When Al2GaIn3N6 (P3m1) (ε_biax = +2.4% in the (11-20) plane, all other strains zero) is calculated with HSE06@PBE, the calculated electronic band gap is 1.35 eV. We ran DFT (PBE) on GeSiO4 (C2) (+2.4% uniaxial strain along [100]) and found that its longest O bond length in the first coordination shell is 1.771 Å and its strain averaged over the two transverse directions is -0.387 %.